Calculated properties

Formula  Symmetry  System  Theory  Remark  Transverse orbital magnetoresistance Δρ/ρ (averaged over three axes, with field times mean free path at 100 T nm) [%]  Transverse orbital magnetoresistance Δρ/ρ (averaged over three axes, with field times mean free path at 1000 T nm) [%]  Longitudinal orbital magnetoresistance Δρ/ρ (averaged over three axes, with field times mean free path at 100 T nm) [%]  Longitudinal orbital magnetoresistance Δρ/ρ (averaged over three axes, with field times mean free path at 1000 T nm) [%]
Zr6CoAs2  P-62m  r2SCAN structure  PBEsol + Boltzmann transport with a constant mean free path  not checked against measurements  1.8  47  1.1  23
Nb3Se4  P63/m  r²SCAN geometry  PBEsol + Boltzmann transport with a constant mean free path  not checked against measurements  1.8  68  0.88  29
Mo2CoB2  Immm  r2SCAN-relaxed structure, a < b < c  LAK + Boltzmann transport with a constant mean free path  not checked against measurements  1.4  37  0.64  17
YPtGe  Pnma  r2SCAN structure, axes b < a < c  r²SCAN+SOC + Boltzmann transport with a constant mean free path  not checked against measurements  3.2  76  1.2  19
NaCl-type YBi  -  r²SCAN geometry  r²SCAN + Boltzmann transport with a constant mean free path  not checked against measurements; without dispersion, so weakly bound layers or chains may lie too far apart  1.8  100  0.11  1.7
Li2CuSn2  I41/amd  r²SCAN geometry  PBEsol + Boltzmann transport with a constant mean free path  not checked against measurements  2.5  51  1.1  20
B2 YAu  Pm-3m  r2SCAN structure  HSE06 + Boltzmann transport with a constant mean free path  not checked against measurements  0.76  20  0.32  6.2
Ca3Ga5  Cmcm  r2SCAN-relaxed structure, a < b < c  r²SCAN + Boltzmann transport with a constant mean free path  not checked against measurements  1.8  57  0.68  12
B19 MoRh  Pmma  r2SCAN structure, axes b < a < c  LAK + Boltzmann transport with a constant mean free path  not checked against measurements; the lattice has imaginary phonons at 295 K in one or more functionals  0.87  20  0.29  5.4
CrB-type YGe  -  r2SCAN cell and atomic positions, with b > a > c  LAK + Boltzmann transport with a constant mean free path  not checked against measurements  0.64  29  0.40  18
MgAuGa  P-62m  r²SCAN geometry  LAK + Boltzmann transport with a constant mean free path  not checked against measurements  2.5  53  1.2  17
Pd3TlH  Pm-3m  r2SCAN structure  HSE06 + Boltzmann transport with a constant mean free path  not checked against measurements  1.2  49  0.17  4.1